DFT results

Formula, Space group, Method, Result
ordered LaIn1.5Ga0.5, Fmmm, r2SCAN, ε_2 at 0.5 eV excluding the intraband (Drude) term 11; ε_2 at 0.75 eV excluding the intraband (Drude) term 8.1; ε_2 at 1 eV excluding the intraband (Drude) term 14; ε_2 at 1.25 eV excluding the intraband (Drude) term 29; ε_2 at 1.5 eV excluding the intraband (Drude) term 29; ε_2 at 2 eV excluding the intraband (Drude) term 15
Ti6ON5, C2/m, r2SCAN, ε_2 at 0.5 eV excluding the intraband (Drude) term 101; ε_2 at 0.75 eV excluding the intraband (Drude) term 74; ε_2 at 1 eV excluding the intraband (Drude) term 41; ε_2 at 1.25 eV excluding the intraband (Drude) term 21; ε_2 at 1.5 eV excluding the intraband (Drude) term 13; ε_2 at 2 eV excluding the intraband (Drude) term 6.0
Y2Pt2Al, C2/c, r2SCAN, ε_2 at 3 eV excluding the intraband (Drude) term 8.0; ε_2 at 5 eV excluding the intraband (Drude) term 7.1
Sc4RhIn12, Im-3m, r2SCAN, ε_2 at 0.5 eV excluding the intraband (Drude) term 85; ε_2 at 0.75 eV excluding the intraband (Drude) term 77; ε_2 at 1 eV excluding the intraband (Drude) term 54; ε_2 at 1.25 eV excluding the intraband (Drude) term 32; ε_2 at 1.5 eV excluding the intraband (Drude) term 26; ε_2 at 2 eV excluding the intraband (Drude) term 22
MgHfIr2, P4/mmm, r2SCAN, ε_2 at 3 eV excluding the intraband (Drude) term 9.4; ε_2 at 5 eV excluding the intraband (Drude) term 13
Rh2SnAs, Pmn21, r2SCAN, ε_2 at 3 eV excluding the intraband (Drude) term 16; ε_2 at 5 eV excluding the intraband (Drude) term 12
La2Pt4CuAl3, P-4m2, r2SCAN, ε_2 at 0.5 eV excluding the intraband (Drude) term 83; ε_2 at 0.75 eV excluding the intraband (Drude) term 49; ε_2 at 1 eV excluding the intraband (Drude) term 30; ε_2 at 1.25 eV excluding the intraband (Drude) term 24; ε_2 at 1.5 eV excluding the intraband (Drude) term 21; ε_2 at 2 eV excluding the intraband (Drude) term 14
ZrIrZn11, C2/m, r2SCAN, ε_2 at 0.5 eV excluding the intraband (Drude) term 92; ε_2 at 0.75 eV excluding the intraband (Drude) term 67; ε_2 at 1 eV excluding the intraband (Drude) term 46; ε_2 at 1.25 eV excluding the intraband (Drude) term 34; ε_2 at 1.5 eV excluding the intraband (Drude) term 27; ε_2 at 2 eV excluding the intraband (Drude) term 19
Tb2Ni2Al, Immm, r2SCAN, ε_2 at 0.5 eV excluding the intraband (Drude) term 69; ε_2 at 0.75 eV excluding the intraband (Drude) term 46; ε_2 at 1 eV excluding the intraband (Drude) term 35; ε_2 at 1.25 eV excluding the intraband (Drude) term 33; ε_2 at 1.5 eV excluding the intraband (Drude) term 23; ε_2 at 2 eV excluding the intraband (Drude) term 19
Pt2Cu3, R-3m, r2SCAN, ε_2 at 3 eV excluding the intraband (Drude) term 10; ε_2 at 5 eV excluding the intraband (Drude) term 5.0
CaFe2Si2, I4/mmm, r2SCAN, ε_2 at 3 eV excluding the intraband (Drude) term 13; ε_2 at 5 eV excluding the intraband (Drude) term 7.2
NaAg5Br8, I-4, r2SCAN+rVV10, ε_2 at 0.5 eV excluding the intraband (Drude) term 14; ε_2 at 0.75 eV excluding the intraband (Drude) term 6.8; ε_2 at 1 eV excluding the intraband (Drude) term 3.9; ε_2 at 1.25 eV excluding the intraband (Drude) term 3.7; ε_2 at 1.5 eV excluding the intraband (Drude) term 2.2; ε_2 at 2 eV excluding the intraband (Drude) term 0.62